Calculated properties

## Li4Si2SeS5 (space group Cm)
DFT (PBEsol) results
hole effective mass mh* harmonically averaged over directions: 1.470 m0
isotropic shear modulus μ (Hill approximation): 15.85 GPa
isotropic Young's modulus in the Voigt–Reuss–Hill (VRH) scheme: 41.66 GPa
highest Γ-point phonon frequency of the simulation cell: 580.7 1/cm
mixing enthalpy with respect to Cmc21 Li2SiS3 and Cmc21 Li2SiSe3: 1.089 meV/atom
Poisson's ratio νH in the Hill approximation: 0.314

## CaMgP2Te6 (space group R3)
r2SCAN+D3(BJ) results
remark: doubtful
hole effective mass mh* harmonically averaged over directions: 0.843 m0

## Cs4CrSe3S (space group Cm)
r2SCAN meta-GGA results
remark: doubtful
hole effective mass mh* harmonically averaged over directions: 4.186 m0

## ZrTeSe4 (space group C2/m)
r2SCAN+D3(BJ) results
hole effective mass mh* harmonically averaged over directions: 0.178 m0

## Ga2InB2N5 (space group P1)
MS0 results
remark: doubtful
hole effective mass mh* harmonically averaged over directions: 1.181 m0

## GaHg2CsSe4 (space group I222)
r2SCAN+SOC results
remark: doubtful
hole effective mass mh* harmonically averaged over directions: 1.543 m0

## VS2N3Cl2 (space group P-1)
rev-vdW-DF2 results
hole effective mass mh* harmonically averaged over directions: 4.004 m0

## PtPdK2RbCsTe4 (space group P1)
r2SCAN meta-GGA results
remark: doubtful
hole effective mass mh* harmonically averaged over directions: 0.809 m0

## K2Sn4Se5S3 (space group P1)
DFT (PBEsol) results
remark: doubtful
hole effective mass mh* harmonically averaged over directions: 2.224 m0

## CdLiRbTe2 (space group I-4m2)
r2SCAN meta-GGA results
hole effective mass mh* harmonically averaged over directions: 0.545 m0
isotropic shear modulus μ (Hill approximation): 10.34 GPa
isotropic Young's modulus in the Voigt–Reuss–Hill (VRH) scheme: 26.47 GPa
C11: 46.63 GPa
C12: 6.33 GPa
C13: 10.44 GPa

## Rb2TeBr2Cl2I2 (space group C2/m)
AM05 results
hole effective mass mh* harmonically averaged over directions: 1.216 m0

## Ge3Se2O4 (space group P1)
DFT (PBEsol) results
hole effective mass mh* harmonically averaged over directions: 1.581 m0

## BiLaO4 (space group C2/c)
r2SCAN+D3(BJ)-ATM results
remark: doubtful
hole effective mass mh* harmonically averaged over directions: 2.304 m0

## Ga2Al3InPAs5 (space group Cm)
DFT (PBEsol) results
hole effective mass mh* harmonically averaged over directions: 0.166 m0
mixing enthalpy with respect to Cm InAl5PAs5 and Cm InGa5PAs5: 2.861 meV/atom

## Ga3In3Se4Te2 (space group Cm)
rev-vdW-DF2 results
remark: doubtful: the gap is so narrow that the bands may be inverted
hole effective mass mh* harmonically averaged over directions: 0.115 m0

## Ag2BaSiSe2Te2 (space group Fmm2)
PBEsol+SOC results
remark: doubtful: the gap is so narrow that the bands may be inverted
hole effective mass mh* harmonically averaged over directions: 0.396 m0

## Cd2Pb8SeS5Te4 (space group Cm)
r2SCAN meta-GGA results
hole effective mass mh* harmonically averaged over directions: 0.326 m0

## TaAgSrS4 (space group P2_1/m)
rev-vdW-DF2 results
hole effective mass mh* harmonically averaged over directions: 1.366 m0

## Ca4SbTe2Br (space group Cccm)
HSE06 hybrid DFT results
hole effective mass mh* harmonically averaged over directions: 0.358 m0
median optical excitation energy: 5.225 eV

## Zn4CdMgS2Se4 (space group P1)
DFT (PBEsol) results
hole effective mass mh* harmonically averaged over directions: 0.303 m0
isotropic shear modulus μ (Hill approximation): 24.27 GPa
isotropic Young's modulus in the Voigt–Reuss–Hill (VRH) scheme: 64.52 GPa
highest Γ-point phonon frequency of the simulation cell: 333.5 1/cm
mixing enthalpy with respect to Cm MgZn2SSe2 and Cm CdZn2SSe2: -0.267 meV/atom
Poisson's ratio νH in the Hill approximation: 0.329

## GaGeSe (space group R-3m)
r2SCAN+D3(BJ) results
hole effective mass mh* harmonically averaged over directions: 0.178 m0

## K2Sr2STe2 (space group Immm)
HSE06 hybrid DFT results
hole effective mass mh* harmonically averaged over directions: 0.486 m0

## GaAl3Te2Se2 (space group Cm)
rev-vdW-DF2 results
hole effective mass mh* harmonically averaged over directions: 0.240 m0

## ZnMgTe2 (space group Fdd2)
HSE06 hybrid DFT results
hole effective mass mh* harmonically averaged over directions: 0.327 m0

## Mg2SbPO6 (space group Cmcm)
r2SCAN meta-GGA results
hole effective mass mh* harmonically averaged over directions: 2.438 m0

## Al3GaS6 (space group Cm)
DFT-LDA results
hole effective mass mh* harmonically averaged over directions: 0.770 m0

## ScYC3N6 (space group Cm)
OFR2 results
hole effective mass mh* harmonically averaged over directions: 1.306 m0
mixing enthalpy with respect to C2/m Y2C3N6 and C2/m Sc2C3N6: 10.02 meV/atom

## SrSiBi2O8 (space group P-3)
HSE06 hybrid DFT results
hole effective mass mh* harmonically averaged over directions: 2.297 m0

## Mo2Nb2O11 (space group R-3m), freestanding sheet, 2 layers
MS2 results
remark: doubtful
hole effective mass mh* harmonically averaged over directions: 1.512 m0

## Sr2TeSe5 (space group Cmm2)
mTASK results
hole effective mass mh* harmonically averaged over directions: 0.796 m0
median optical excitation energy: 4.890 eV

## InScTe3 (space group Cmc2_1)
rVV10 results
hole effective mass mh* harmonically averaged over directions: 0.345 m0
isotropic shear modulus μ (Hill approximation): 12.92 GPa
isotropic Young's modulus in the Voigt–Reuss–Hill (VRH) scheme: 33.40 GPa
Poisson's ratio νH in the Hill approximation: 0.292

## CdZnLi4Ge2S8 (space group Amm2)
BLYP+D3 results
remark: doubtful
hole effective mass mh* harmonically averaged over directions: 1.498 m0